First-principles data

We ran r2SCAN+D3(BJ)-ATM on rubidium potassium gold arsenide (RbKAuAs) in P21/m, No. 11 and found that its frequency of the lowest Γ-point optical mode (negative values denote imaginary frequencies) is 44.66 1/cm. When NiAs-type scandium monotelluride in P63/mmc, No. 194 (uniaxial strain ∥ [11-20]: -1.5%) is calculated with LDA, the frequency of the lowest Γ-point optical mode (negative values denote imaginary frequencies) is 124.7 1/cm. We ran PBEsol on aluminum rhodium fluoride (AlRhF6) in R-3, No. 148 (uniaxial strain ∥ [1-100]: +1.5%) and found that its frequency of the lowest Γ-point optical mode (negative values denote imaginary frequencies) is 151.8 1/cm, its average ε∞ is 2.942 and its long-wavelength refractive index n∞ averaged over polarisation directions is 1.715. When Nb5Hf in C2/m is calculated with PBEsol, the frequency of the lowest Γ-point optical mode (negative values denote imaginary frequencies) is 93.36 1/cm. We ran PBEsol on HfV3Si2C6 in P3m1, No. 156 and found that its frequency of the lowest Γ-point optical mode (negative values denote imaginary frequencies) is 39.69 1/cm. When ZrSn2S4Se2 in P3m1, No. 156 (pressurized to 3 GPa) is calculated with PET-OMat-S+D3(BJ) (machine-learned potential), the frequency of the lowest Γ-point optical mode (negative values denote imaginary frequencies) is 33.54 1/cm. When scandium aluminum gallium nitride (Sc2AlGaN4) in C2/m, No. 12 (+2.4% (001) biaxial strain, out-of-plane dimension fixed) is calculated with r²SCAN, the frequency of the lowest Γ-point optical mode (negative values denote imaginary frequencies) is 109.4 1/cm, the average ε∞ is 7.701 and the long-wavelength refractive index n∞ averaged over polarisation directions is 2.775. When Al3PAsSb in P3m1, No. 156 is calculated with PET-OMat-S (machine-learned potential), the frequency of the lowest Γ-point optical mode (negative values denote imaginary frequencies) is 52.82 1/cm, the average lattice thermal conductivity at 300 K is 24.54 W/(m K), the lattice thermal conductivity perpendicular to the c axis at 300 K is 28.54 W/(m K), the lattice thermal conductivity κL along c at 300 K is 16.54 W/(m K) and the orientation-averaged phonon thermal conductivity at 300 K for isotopically pure material is 24.83 W/(m K). We ran HSE06 on Cu2InAlSSe3 in P1, No. 1 and found that its frequency of the lowest Γ-point optical mode (negative values denote imaginary frequencies) is 61.40 1/cm. We ran r2SCAN+D3(BJ) on TiAs2S6 in R3 (+1.5% biaxial strain in the (0001) plane, other dimensions held) and found that its frequency of the lowest Γ-point optical mode (negative values denote imaginary frequencies) is 99.81 1/cm. We ran HSE06 on L12 Pt3Ag in Pm-3m, No. 221 (uniaxial strain ∥ [001]: -1.6%) and found that its frequency of the lowest Γ-point optical mode (negative values denote imaginary frequencies) is 120.5 1/cm. When MoGeO2 in R-3m, No. 166 (uniaxial strain ∥ [11-20]: -3%) is calculated with SevenNet-0 (machine-learned potential), the frequency of the lowest Γ-point optical mode (negative values denote imaginary frequencies) is 69.33 1/cm. We ran HSE06 on TiLi in P4/nmm and found that its frequency of the lowest Γ-point optical mode (negative values denote imaginary frequencies) is 121.4 1/cm. We ran r²SCAN on HfTiN2S in I4mm, No. 107 ((001) plane strained biaxially by +0.5%) and found that its frequency of the lowest Γ-point optical mode (negative values denote imaginary frequencies) is 65.01 1/cm. When titanium zirconium vanadium germanide (Ti2ZrVGe2) in P-4m2, No. 115 ((001) plane strained biaxially by -1%) is calculated with HSEsol, the frequency of the lowest Γ-point optical mode (negative values denote imaginary frequencies) is 119.7 1/cm. When tetradymite (Bi2Te2S) (-3% uniaxial deformation along [11-20], cell otherwise fixed) is calculated with r2SCAN+rVV10, the frequency of the lowest Γ-point optical mode (negative values denote imaginary frequencies) is 36.38 1/cm. When HfZr2Cu intermetallic in P4/mmm, No. 123 (+1.6% (001) biaxial strain, out-of-plane dimension fixed) is calculated with r²SCAN, the frequency of the lowest Γ-point optical mode (negative values denote imaginary frequencies) is 94.01 1/cm. We ran PBEsol on cadmium tin sulfide (CdSnS2) in C2/m, No. 12 (lattice fixed to that of PbSnS2) and found that its frequency of the lowest Γ-point optical mode (negative values denote imaginary frequencies) is -84.03 1/cm. We ran PBEsol on rubidium barium antimonide (RbBaSb) in F-43m, No. 216 and found that its frequency of the lowest Γ-point optical mode (negative values denote imaginary frequencies) is 78.97 1/cm and its ne − no is 0.000. We ran PBEsol+SOC on AuIn2 intermetallic in Fm-3m, No. 225 (uniaxial strain ∥ [111]: +1.6%) and found that its frequency of the lowest Γ-point optical mode (negative values denote imaginary frequencies) is 116.9 1/cm. We ran PBEsol on KRbLaYTe4 in P2/m, No. 10 (+1.6% (001) biaxial strain, out-of-plane dimension fixed) and found that its frequency of the lowest Γ-point optical mode (negative values denote imaginary frequencies) is 45.41 1/cm. We ran PBEsol+D4 on Ca3SeC3 in Cmmm, No. 65 (uniaxial strain ∥ [010]: +1.5%) and found that its frequency of the lowest Γ-point optical mode (negative values denote imaginary frequencies) is 46.54 1/cm. When Cu2GeS2Se in Imm2 (+1% biaxial strain in the (001) plane) is calculated with PBEsol, the frequency of the lowest Γ-point optical mode (negative values denote imaginary frequencies) is 67.15 1/cm. We ran vdW-DF3-opt2 on magnesium zinc iodide (MgZnI2) in P63/mmc, No. 194 and found that its frequency of the lowest Γ-point optical mode (negative values denote imaginary frequencies) is -28.99 1/cm. We ran r²SCAN on magnesium cadmium telluride (MgCd3Te4) in P3m1, No. 156 (uniaxial strain ∥ [1-100]: +1%) and found that its frequency of the lowest Γ-point optical mode (negative values denote imaginary frequencies) is 24.28 1/cm. We ran PBEsol on LaGe2NbO8 in I-4, No. 82 and found that its frequency of the lowest Γ-point optical mode (negative values denote imaginary frequencies) is 57.57 1/cm, its average ε∞ is 5.455, its long-wavelength refractive index n∞ averaged over polarisation directions is 2.336 and its ne − no is -0.088. When La2PtCu intermetallic in Amm2, No. 38 is calculated with PBEsol, the frequency of the lowest Γ-point optical mode (negative values denote imaginary frequencies) is 68.28 1/cm. We ran PBEsol on strontium magnesium sulfide (Sr5MgS6) in C2/m, No. 12 and found that its frequency of the lowest Γ-point optical mode (negative values denote imaginary frequencies) is 96.41 1/cm. We ran HISS on NiWO4 in P2/c (+3% biaxial strain in the (100) plane) (remark: not the ground state) and found that its frequency of the lowest Γ-point optical mode (negative values denote imaginary frequencies) is 89.34 1/cm. We ran rVV10 on HfTaS3Se in P3m1, No. 156 and found that its frequency of the lowest Γ-point optical mode (negative values denote imaginary frequencies) is 24.36 1/cm. We ran r²SCAN on Cs2CaH2F2 in I4/mmm, No. 139 (pressurized to 4 GPa) and found that its frequency of the lowest Γ-point optical mode (negative values denote imaginary frequencies) is 58.04 1/cm, its average ε∞ is 2.815, its long-wavelength refractive index n∞ averaged over polarisation directions is 1.678 and its ne − no is -0.011. When Fr6H2BrCl3 in Cm (+3% biaxial strain in the (100) plane, other dimensions held) is calculated with r²SCAN, the frequency of the lowest Γ-point optical mode (negative values denote imaginary frequencies) is 20.79 1/cm, the average ε∞ is 2.541 and the long-wavelength refractive index n∞ averaged over polarisation directions is 1.594.